Mg2Ir3Ge (R-3m)
functional: r2SCAN
n(Ir 5d) per atom summed over filled states: 8.3
Ir 5d-band center vs. EF (occupied states): -2.77 eV
n(Ge 4s) per atom summed over filled states: 1.4
Ge 4s-band center vs. EF (occupied states): -9.90 eV
n(Ge 4p) per atom summed over filled states: 3.0
Ge 4p-band center vs. EF (occupied states): -4.79 eV

NiCoGeO₄ (Imma)
functional: r2SCAN+U
me* (DOS): 0.35 mₑ
Nc at room temperature: 5.3e+18 cm^-3
gap to the next-higher conduction band in the same spin channel: 0.68 eV
hole effective mass: 6.9 mₑ
hole DOS effective mass: 5.3 mₑ
VB effective density of states at room temperature: 3.1e+20 cm^-3

Ba₃Al (Cmcm)
functional: r2SCAN
EFG tensor eigenvalue Vzz for Al: 2.24 ×10²¹ V/m²
(Vxx − Vyy)/Vzz at the Al site: 0.37
size of the Al NMR quadrupolar coupling CQ: 7.94 MHz
Al NQR frequency ν_NQR (highest line): 2.32 MHz

TlV₅Se₈ (Cm)
functional: r2SCAN shifted to the HSE06 gap
theoretical excess of the optical onset over the energy gap: 0.07 eV
direct absorption onset at α = 10 μm⁻¹: 1.15 eV
absorption coefficient at 589 nm from direct transitions: 29 per μm
photovoltaic efficiency limit of a 0.5 μm film from direct optical transitions: 26.2 %

Li2USnTe4 (P2/m)
functional: r2SCAN+rVV10
magnitude of the U spin magnetic moment with spin-orbit coupling: 2.05 Bohr magnetons

YFeGe₂ (Pnma)
functional: r2SCAN
unscreened plasma frequency: 2.01 eV
root mean square (RMS) electron velocity on the Fermi surface: 2.91 ×10⁵ m/s
figure of merit ρ0λ: 38.1 ×10⁻¹⁶ Ω m²
minimum unscreened plasma frequency: 1.92 eV
ωp,max: 2.09 eV
best-axis ρλ: 37.0 ×10⁻¹⁶ Ω m²

Ca5Sn3 (I4/mcm)
functional: r2SCAN
mean net atomic charge of Ca from Bader analysis: 1.33 e
mean net atomic charge of Sn from Bader analysis: -2.22 e

Pd₄AuAl (Cmmm)
functional: r2SCAN
ΔEf: -0.42 eV atom⁻¹

Pd9CuIn2 (P4/mmm)
functional: r2SCAN
unscreened plasma frequency: 3.85 eV
root mean square (RMS) electron velocity on the Fermi surface: 3.30 ×10⁵ m/s
figure of merit ρ0λ: 13.7 ×10⁻¹⁶ Ω m²
minimum unscreened plasma frequency: 3.50 eV
ωp,max: 4.02 eV
best-axis ρλ: 13.2 ×10⁻¹⁶ Ω m²

Sr₂PdPt₄Ge₃ (P4̄m2)
functional: r2SCAN
ΔEf: -0.78 eV atom⁻¹

ScTiCuZn (F4̄3m)
functional: r2SCAN
remark: metallic, and in good metals electrons carry most of the heat
B/G: 2.54
vl: 5.27 km/s
shear wave velocity: 2.68 km/s
average elastic wave velocity vm: 3.00 km/s
Debye temperature (ΘD): 352 K
κ_min: 0.92 W m⁻¹ K⁻¹

Au₆GaGe (P1̄)
functional: r2SCAN
size of the Ge NMR quadrupolar coupling CQ: 28.0 MHz
Ge NQR frequency ν_NQR (highest line): 4.67 MHz

K3Np(PO4)2 (P21/m)
functional: r2SCAN+U
mean atomic volume: 14.4 Å3/atom

Fe₃NiSi₄ (R3)
functional: r2SCAN
ΔEf: -0.34 eV atom⁻¹

FeTaO₄ (C2/m)
functional: r2SCAN+U
mean net atomic charge of Fe from Bader analysis: 1.97 e
mean net atomic charge of Ta from Bader analysis: 3.01 e
mean net atomic charge of O from Bader analysis: -1.24 e

AuAsTe (Pca21)
functional: r2SCAN+rVV10
mean atomic volume: 26.0 Å3/atom

RbNaHgI4 (P21/m)
functional: r2SCAN+rVV10
mean net atomic charge of Rb from Bader analysis: 0.84 e
mean net atomic charge of Na from Bader analysis: 0.88 e
mean net atomic charge of Hg from Bader analysis: 0.41 e
mean net atomic charge of I from Bader analysis: -0.53 e

Ca₃NiAl₃Ge₂ (P6̄2m)
functional: r2SCAN
mean atomic volume: 19.8 Å3/atom

Na₃Pu₂Cl₈ (C2/m)
functional: r2SCAN+rVV10 shifted to the HSE06 gap
long-wavelength index of refraction: 2.45
ion-clamped dielectric constant: 6.01
index of refraction at 589 nm: 1.81
static electronic birefringence: 1.667
optical anisotropy Δn (589 nm): 0.175
direct absorption onset at α = 1 μm⁻¹: 0.54 eV

RbNa2SbO4 (I-42m)
functional: r2SCAN
ΔEf: -1.74 eV atom⁻¹

Ca₆MnO₈ (Fm3̄m)
functional: r2SCAN+U
mean net atomic charge of Ca from Bader analysis: 1.54 e
mean net atomic charge of Mn from Bader analysis: 1.95 e
mean net atomic charge of O from Bader analysis: -1.40 e

Ca₈IrGa₂ (C2/m)
functional: r2SCAN
DOS(EF): 0.76 per eV per atom

Sc2ZrRu3Ge3 (Amm2)
functional: r2SCAN
mean net atomic charge of Sc from Bader analysis: 1.58 e
mean net atomic charge of Zr from Bader analysis: 1.65 e
mean net atomic charge of Ru from Bader analysis: -0.81 e
mean net atomic charge of Ge from Bader analysis: -0.80 e

C₁₆H₁₂Br₂CuN₂O₂ (P1̄)
functional: r2SCAN+rVV10
H–C nearest-neighbor distance: 1.08 angstrom
N–C nearest-neighbor distance: 1.28 angstrom
C–O nearest-neighbor distance: 1.30 angstrom
minimum C–C interatomic distance: 1.37 angstrom
C–Br nearest-neighbor distance: 1.90 angstrom
Cu–O nearest-neighbor distance: 1.91 angstrom

Ag₃Al₄ (R3m)
functional: r2SCAN
unscreened Drude plasma energy: 6.39 eV
lowest bulk plasmon energy: 12.34 eV
plasmonic quality factor −ε1/ε2 at 633 nm: 1.2
absorptance averaged over the solar spectrum in the opaque limit: 17 %
visible light transmittance of a 10 nm film: 13 %
spectral width of the hyperbolic regime: 0.00 eV

Co(C₂H₈N₂)(C₂O₄) (P1̄)
functional: r2SCAN+rVV10
N–H nearest-neighbor distance: 1.02 angstrom
H–C nearest-neighbor distance: 1.09 angstrom
C–O nearest-neighbor distance: 1.25 angstrom
Co–O nearest-neighbor distance: 2.10 angstrom

Cs₂NaCuF₆ (Fm3̄m)
functional: r2SCAN
n(Cs 5p) per atom summed over filled states: 5.9
occupied Cs 5p band centre relative to the VBM: -4.22 eV
n(Cu 3d) per atom summed over filled states: 8.7
occupied Cu 3d band centre relative to the VBM: -2.97 eV
n(F 2p) per atom summed over filled states: 5.7
occupied F 2p band centre relative to the VBM: -1.38 eV

Ce₃Sn (Pm3̄m)
functional: r2SCAN
minimum Ce–Ce interatomic distance: 3.45 angstrom
Ce–Sn nearest-neighbor distance: 3.45 angstrom

K3Hg11 (Immm)
functional: r2SCAN
average Bader volume of K: 22.1 Å^3
average Bader volume of Hg: 31.5 Å^3

MgUB₂O₇ (Pbcm)
functional: HSE06
theoretical bandgap: 4.37 eV

TiO(IO₃)₂ (Cmc2₁)
functional: r2SCAN+rVV10
K0: 41 GPa

La₈Ag₂Au (C2/m)
functional: r2SCAN
real part ε1 of the complex permittivity for 633 nm light: -14
imaginary part of the relative permittivity at 633 nm: 22